Simulation summary

* GeSb6Te10 (R-3m): HSE06 computed direct gap E$_g$^dir 0.50 eV, computed band-gap energy (incl. SOC) 0.06 eV, computed spin-orbit-corrected direct band-gap energy 0.06 eV
* Cs2PrNdS4 (P2/m): HSE06 (remark: 4f levels left out) computed direct gap E$_g$^dir 3.00 eV
* monoclinic potassium bismuth mercury oxide (K$_3$BiHg$_2$O$_6$) (C2/m): HSE06 computed direct gap E$_g$^dir 2.69 eV, computed band-gap energy (incl. SOC) 2.37 eV, computed spin-orbit-corrected direct band-gap energy 2.70 eV
* Al2IrO6 (P42/mnm): HSE06 computed direct gap E$_g$^dir 1.12 eV
* tetragonal hafnium tin oxide (HfSnO$_4$) (I-4m2): GW (G₀W₀@r2SCAN) computed direct gap E$_g$^dir 5.76 eV, Z$_{VBM}$ 0.77, quasiparticle weight at the conduction band minimum 0.83, computed band-gap energy (incl. SOC) 5.43 eV, computed spin-orbit-corrected direct band-gap energy 5.76 eV
* monoclinic Ho$_3$Si$_3$O$_{10}$F (P2$_1$/c): HSE06 (remark: 4f levels left out) computed direct gap E$_g$^dir 7.04 eV
* orthorhombic calcium zirconium selenide (CaZrSe$_3$) (Pnma): r2SCAN+rVV10 computed direct gap E$_g$^dir 0.49 eV
* GaHTe (Cm): HSE06 computed direct gap E$_g$^dir 2.55 eV, computed band-gap energy (incl. SOC) 1.83 eV, computed spin-orbit-corrected direct band-gap energy 2.38 eV
* orthorhombic Na$_2$SrAl$_4$Si$_4$O$_{16}$ (Iba2): HSE06 computed direct gap E$_g$^dir 6.63 eV, computed band-gap energy (incl. SOC) 6.63 eV
* tetragonal Cs$_2$KNbPo$_4$ (I-42m): HSE06 computed direct gap E$_g$^dir 1.51 eV, computed band-gap energy (incl. SOC) 1.04 eV, computed spin-orbit-corrected direct band-gap energy 1.04 eV
* RaPbSe2 (Pmm2): HSE06 computed direct gap E$_g$^dir 1.63 eV, computed band-gap energy (incl. SOC) 0.92 eV, computed spin-orbit-corrected direct band-gap energy 0.92 eV
* trigonal SiAs$_4$Te$_7$ (P-3m1): GW (G₀W₀@HSE06) computed direct gap E$_g$^dir 0.42 eV, Z$_{VBM}$ 0.77, quasiparticle weight at the conduction band minimum 0.77